DFT results

## Cu(hfac)(cod) adsorbed on Cu(111), cod: 1,5-cyclooctadiene, hfac: hexafluoroacetylacetonate
rev-vdW-DF2 results
remark: some starts fell apart, so it may be short-lived
change in zero-point energy upon adsorption: -0.02 eV
net charge of the adsorbed species by Bader analysis: -0.15 e
ΔΦ upon adsorption (1 adsorbate per 1.41 nm²): -0.49 eV
maximum harmonic vibrational wavenumber of the adsorbate: 3129 1/cm

## the reaction SiF2I2* → SiFI2* + F* on Co/Si-terminated CoSi(100)
r2SCAN+rVV10//rev-vdW-DF2 results
remark: not checked against measurements; the slab's lower magnetic state isn't used
reaction energy with each species adsorbed separately: -1.08 eV

## cubic gallium(III) antimonide, B_Sb center
DD-RSH-CAM results
remark: a further charge may be stable
highest stable charge state: 0.00 e
minimum stable charge state: -2 e

## a-SiO2 slab with 4.1 surface OH per nm², reaction O-[C3H9Si]* + Ru(EtCp)2 → O-Ru(EtCp)* + [C3H9Si]EtCp (Ru(EtCp)2 = bis(ethylcyclopentadienyl)ruthenium) at a full inhibitor layer of (dimethylamino)trimethylsilane (bound by SiMe3(NMe2) + H* → SiC3H9* + C2H7N; 2.8 per nm²), 1.45 nm² cell, gas at 10 Pa
transition-state theory on HSE06-D3(BJ)//r2SCAN+rVV10 results
remark: not checked against measurements; from a constrained structure, not a true saddle; one patch of a glass that a learned potential made; the final products' energy is unknown; the slab has a lower form; with estimated vibrations
log₁₀ of the net reaction rate per surface site (s⁻¹) at 150 °C, side reactions ignored: -57.4
log₁₀ of the net reaction rate per surface site (s⁻¹) at 250 °C, side reactions ignored: -47.1
log₁₀ of the net reaction rate per surface site (s⁻¹) at 350 °C, side reactions ignored: -40.0

## gadolinium- and fluorine-doped TiO2 of the α-PbO2 type (1 Gd in place of titanium and 1 F in place of oxygen in 8 formula units), lowest arrangement found, stress-free
PBEsol results
remark: the same calculation in r2SCAN+rVV10 missed its lab check; the α-PbO2-type cell is partly reconstructed; these methods wrongly put other TiO2 phases below rutile; the α-PbO2-type cell's phonons weren't tested
energy with the rutile phase taken as zero: -35.6 meV per formula unit

## O at the Mo Σ3 (111) symmetric tilt GB with [1-10] tilt axis (bcc), one solute atom per 0.69 nm²
RPBE results
remark: the same calculation in r2SCAN missed its lab check
min E_seg vs. interstitial solute in bulk Mo (E_seg < 0: segregation favored): -2.37 eV

## gas-phase reaction [TaH5]2 → 2 TaH5
ωB97M(2)//PBE0-D3(BJ) results
remark: not checked against measurements
Δ_dissH(298 K): 315.6 kJ mol⁻¹

## second transition state in the aqueous cleavage of the Zn-O bond of Zn(OH)(H2O)2-OZn(OH)(H2O)2 (a cluster model of an oxide of In, Ga, Zn or Sn, such as IGZO or ITO) by HBr, 3 further explicit waters, etchant at 1 mol/L, its parts already together, a path on which the metal first binds the new group; at this point: Zn-O forms and Zn-O breaks
B3LYP-D4/C-PCM results
distance between the central Zn and the leaving O: 2.546 Å
absolute value of the imaginary frequency: 111 1/cm
internuclear distance of the nascent Zn–O bond: 2.105 Å
bond angle between the attacking and departing groups: 64 deg

## an isolated pair of neutral Cs atoms, lowest electronic state found, relative to the separate atoms
scalar-relativistic ωB97M-V results
remark: not checked against measurements
V(r = 0.35 Å): 10644.7 eV
V(r = 0.4 Å): 7375.2 eV
V(r = 0.45 Å): 5280.3 eV
V(r = 0.5 Å): 3845.6 eV
V(r = 0.6 Å): 2118.1 eV
V(r = 0.7 Å): 1296.1 eV

## gas-phase dissociative ionization e⁻ + AcOnBu → CH3CH2CH2CH2OCO⁺ + CH3 + 2 e⁻, parent molecule: butyl acetate
ωB97M-V//ωB97X-D3(BJ) results
thermodynamic energy threshold E_thr at 0 K: 10.83 eV

## aluminium oxide, Al knock-on, corundum structure, bonded to 6 O, 190-atom cell at 0 K, kicked about 3° off [11-20], 29° from pointing at a bonded neighbour, on a line that passes 0.2 Å from the Al atom 4.8 Å ahead, one trajectory after a recoil of 42.8 eV
r2SCAN molecular dynamics results
E_kin of the PKA at 37.33 fs: 1.06 eV
E_kin of the PKA at 54.61 fs: 0.52 eV
E_kin of the PKA at 80.36 fs: 0.48 eV
E_kin of the PKA at 122.11 fs: 0.14 eV
E_kin of the PKA at 181.28 fs: 0.10 eV
E_kin of the PKA at 270.17 fs: 0.07 eV

## CH2CH2CH2CH2CH2CH2 ring adsorbed on Ru(0001)
detailed balance with unit sticking on rev-vdW-DF2 results
remark: this method missed its lab check on binding energies
desorption rate constant at 200 °C, log10(k/s⁻¹): 7.7
desorption rate constant at 300 °C, log10(k/s⁻¹): 9.0
desorption rate constant at 400 °C, log10(k/s⁻¹): 9.9

## a 2-atom Ru cluster on bare IrO2(110), lowest form found, unreacted with the surface
PBEsol results
remark: the same calculation in r2SCAN+rVV10 missed its lab check; may include a change of the surface itself; the thin slab distorts
energy gain per atom on clustering of isolated adatoms (positive if clustering is favourable): 0.92 eV
ΔE for detaching one adatom to infinite separation on the surface: 1.84 eV

## IGZO (space group R3m, rhombohedral), Cr_Ga center, ordered model, charge +1, 2 unpaired electrons
HSE06 results
on-site force constant of Cr along the softest direction: 15.8 eV/Å²
intermediate principal value of the onsite force-constant tensor Φii of the chromium atom: 40.0 eV/Å²
on-site spring constant k_max of chromium in the direction of greatest stiffness: 40.0 eV/Å²

## rutile TiO2 with 1 Al for Ti and 1 F for O in 8 formula units, lowest arrangement found, (101) film clamped to the lattice of IrO2, space group P1
LDA results
remark: not checked against measurements; for one orientation of the dopants
energy of the strained cell relative to the stress-free cell: 5.8 meV per formula unit
average in-plane stress σ_avg (> 0 for tension): -1.8 GPa
in-plane strain εa imposed through the basal lattice constant (tensile > 0): -2.15 %
c-parameter misfit strain imposed on the film plane (+ tensile, − compressive): 7.73 %

## As-doped 3C-SiC (F-43m) with 6.25% of the C sites substituted (3.0×10²¹ cm⁻³), periodic array of neutral dopants, at the undoped r2SCAN lattice, no spin-orbit coupling
HSE06 on r2SCAN geometries results
remark: not checked against measurements; the Fermi level is uncertain
EF − EC: 0.850 eV